First-principles data

With r²SCAN, we obtain for a Ga atom (neighbours O at 1.80, 1.85, 1.86 and 1.87 Å; nearest metal Zn at 2.98 Å; 2.5 Å from the defect) at interstitial H (charge +1; as a hydroxyl; nearest metals Ga at 2.4 Å, Ga at 2.5 Å, Zn at 2.9 Å, Zn at 3.1 Å and Ga at 3.2 Å) in amorphous InGaZnO4 of low density (5.24 g/cm³) (remark: such values missed their lab check; a learned potential made the glass; the sign means little, as η is near 1) a ⁷¹Ga C_Q of -11.6 MHz and a quadrupolar asymmetry parameter ηQ of 0.99.